1. In2GaAlSb4 (#160): GGA-PBEsol cell parameter a 4.479 Å, length of lattice vector c 43.86 Å
2. CdHgSe2 (#115), under +0.5% of biaxial strain in the (001) plane: RPBE calculated highest occupied to lowest unoccupied eigenvalue gap 0.025 eV
3. HfZrN2 (P4/mmm): r²SCAN DOS within ~0.4 eV of EF 0.310 states/eV per atom
4. Zr2NbCN2 (#44): r2SCAN+rVV10 DOS within ~0.2 eV of EF 0.318 states/eV per atom
5. W2S3Se (#8), isolated sheet, 2 layers: GGA-PBEsol (remark: doubtful) E_vac − E_CBM 4.3 eV
6. V5B2Pb (I4/mcm): PET-OMAD-S (machine-learned potential) volume 13 A^3/atom
7. FePt2Ni4 (#166): EAM (force field) bulk modulus K 181 GPa
8. Sn3SiO8 (P2): PBE+D3 me* 0.21 m₀
9. ScRuP (P-62m): LDA DOS within ~0.4 eV of EF 0.366 states/eV per atom
10. Pd (110), 11.0 Å film: vdW-DF-C09 calculated E_gap 0.0 eV; vs lab value: bulk Pd (Fm-3m): band gap 0 eV (a metal, no gap)
11. Nb3Ir (#223), neutral Ir vacancy, 32-atom cell: r²SCAN average outward movement of the atoms coordinating the defect site 0.015 Å, largest host-atom relaxation distance 0.015 Å
12. WMoGe2Si2 (Amm2), (010) surface, 9.3 Å film: GGA-PBE surface formation energy 1.9 J/m²
13. InGaAlAs3 (11-20) (#156), 8.2 Å film: revPBE E_vac − E_CBM 3.7 eV
14. MnNiP (P-62m), neutral Mn vacancy, 27-atom cell, from the pure elements: GGA-PBE defect formation enthalpy ΔHf 0.6 eV
15. TiTaCN (#160), Ta-site Bi, 1 in 7: PET-OMat-S (machine-learned potential) energy of substitution 7.2 eV
16. Zr3CN2 (#164): LDA (remark: doubtful: it includes the strain energy of another functional's geometry) formation energy -2.0 eV per atom
17. Ru2Rh4CoPtAl8 (#107): GGA-PBEsol volumetric mass density 8.611 g/cm^3, mean distance to the closest neighbouring atom 2.545 Å, cell parameter a 4.210 Å, length of lattice vector c 23.58 Å, mean nearest-neighbour (NN) distance of cobalt for a coordination number of 8 2.575 Å, mean nearest-neighbour (NN) distance of platinum for a coordination number of 8 2.575 Å
18. BaZnF4 (110) (#36), 4.0 Å film: RPBE (remark: doubtful: it includes the strain energy of another functional's geometry) surface formation energy 0.4 J/m²
19. Ge2MoCrTe6 (#146), isolated sheet, 1 layer: GGA-PBE net magnetic moment μ 0.6 Bohr magnetons per atom
20. Rb2Mg2SbBi (P4mm), Ag substituting for Mg, 1 in 8: PBE+D3(BJ) calculated maximum gap around the Fermi energy 0.542 eV, calculated highest occupied to lowest unoccupied eigenvalue gap 0.000 eV
21. Hf2Cd (001) (#139), 20.6 Å film: r2SCAN+rVV10 surface formation energy 2.9 J/m²
22. ZnO, (10-10)-oriented film, about 11 Å thick: PBE0@PBE IP 7.8 eV
23. InGaPAs (#160), neutral interstitial H atom, under -0.75% of biaxial strain in the (0001) plane (on the ordered crystal's own axes), 28-atom cell: revPBE+D3(BJ) calculated maximum gap around the Fermi energy 0.291 eV, calculated highest occupied to lowest unoccupied eigenvalue gap 0.000 eV
24. HfSSe (#156): r²SCAN (remark: doubtful: it includes the strain energy of another functional's geometry) formation energy -1.7 eV per atom